DFT results

delta′-LiAl3 (111) surface, film thickness 4.6 Å
functional: DFT (PBE)
remark: doubtful
density of states N(E) averaged over approximately EF ± 0.2 eV: 0.432 states/eV per atom

Ni3Fe (100) surface (I4/mmm, #139), film thickness 5.3 Å
functional: DFT (PBE)
density of states N(E) averaged over approximately EF ± 0.2 eV: 1.233 states/eV per atom
spin polarization P close to the Fermi level: -73.94 %
max. atomic spin moment ms: 3.035 Bohr magnetons

MnNbAs2 (P-3m1), (11-20) surface, 5.1 Å film
functional: DFT (PBEsol)
density of states N(E) averaged over approximately EF ± 0.2 eV: 0.603 states/eV per atom
spin polarization P close to the Fermi level: -9.73 %
max. atomic spin moment ms: 3.305 Bohr magnetons

MnVBi2 (P-3m1), (11-20) surface, 4.2 Å film
functional: DFT (PBE)
remark: doubtful
density of states N(E) averaged over approximately EF ± 0.2 eV: 0.428 states/eV per atom
spin polarization P close to the Fermi level: 59.72 %

Ni3Zn2Al (101) surface (P4/mmm, #123), film thickness 8.0 Å
functional: DFT (PBE)
density of states N(E) averaged over approximately EF ± 0.2 eV: 0.524 states/eV per atom

ordered Ta0.5Nb0.5Al3 (010) surface (C2/m, #12), film thickness 3.8 Å
functional: DFT (PBEsol)
density of states N(E) averaged over approximately EF ± 0.2 eV: 0.995 states/eV per atom

Pd2SeTe (P-6m2), (11-20) surface, 6.1 Å film
functional: DFT-LDA
density of states N(E) averaged over approximately EF ± 0.2 eV: 0.504 states/eV per atom

CrTaSe4 (Pmn21), sheet, 1 layer
functional: rev-vdW-DF2
density of states N(E) averaged over approximately EF ± 0.2 eV: 0.372 states/eV per atom
spin polarization P close to the Fermi level: 12.42 %
max. atomic spin moment ms: 2.573 Bohr magnetons

HfZrTiN3 (010) surface (Imm2, #44), film thickness 8.9 Å
functional: DFT (PBEsol)
density of states N(E) averaged over approximately EF ± 0.2 eV: 0.463 states/eV per atom

TiTa3NbC5 (Imm2)
functional: DFT (PBE)
density of states N(E) averaged over approximately EF ± 0.2 eV: 0.311 states/eV per atom

V2MnFe (P4/mmm), (110) surface, 6.0 Å film
functional: DFT (r2SCAN)
remark: doubtful
density of states N(E) averaged over approximately EF ± 0.2 eV: 0.689 states/eV per atom
spin polarization P close to the Fermi level: -20.91 %
max. atomic spin moment ms: 3.389 Bohr magnetons

CaV2As2 (11-20) surface (P-3m1, #164), film thickness 5.9 Å
functional: DFT (PBE)
density of states N(E) averaged over approximately EF ± 0.2 eV: 0.692 states/eV per atom

CuSnO2 (P4mm), sheet, 2 layers
functional: rev-vdW-DF2
density of states N(E) averaged over approximately EF ± 0.2 eV: 0.272 states/eV per atom

Ga2AlAsSb2 (I-4m2)
functional: PBE+D3(BJ)
density of states N(E) averaged over approximately EF ± 0.2 eV: 0.365 states/eV per atom

titanium monosilicide (100) surface (Cmmm, #65), film thickness 14.5 Å
functional: BLYP
density of states N(E) averaged over approximately EF ± 0.2 eV: 0.643 states/eV per atom

HfGa (P-6m2, #187)
functional: DFT (PBE)
density of states N(E) averaged over approximately EF ± 0.2 eV: 1.054 states/eV per atom
average Fermi velocity: 3.931 10⁵ m/s

In6Al (100) surface (C2/m, #12), film thickness 17.5 Å
functional: DFT-LDA
density of states N(E) averaged over approximately EF ± 0.2 eV: 0.491 states/eV per atom

ReFe3 (P6_3/mmc, #194)
functional: DFT (r2SCAN)
density of states N(E) averaged over approximately EF ± 0.2 eV: 0.841 states/eV per atom

TiAl2, film, in (001) orientation,, thickness of about 12 Å, with substitution of the outermost Al by Ge
functional: PW91
density of states N(E) averaged over approximately EF ± 0.2 eV: 0.517 states/eV per atom

Au2Ag (0001) surface (P-3m1, #164), film thickness 21.1 Å
functional: DFT (r2SCAN)
density of states N(E) averaged over approximately EF ± 0.2 eV: 0.272 states/eV per atom

rock-salt TiN (Fm-3m), (001) surface, 6.3 Å film
functional: DFT (PBEsol)
density of states N(E) averaged over approximately EF ± 0.2 eV: 0.390 states/eV per atom

AgY (Pm-3m), (110) surface, 12.7 Å film
functional: DFT (r2SCAN)
density of states N(E) averaged over approximately EF ± 0.2 eV: 0.722 states/eV per atom

NiCu5 (C2/m), (010) surface, 7.5 Å film
functional: DFT (PBEsol)
density of states N(E) averaged over approximately EF ± 0.2 eV: 0.464 states/eV per atom

HfTiH4 (R-3m), (11-20) surface, 8.2 Å film
functional: DFT (PBE)
density of states N(E) averaged over approximately EF ± 0.2 eV: 0.485 states/eV per atom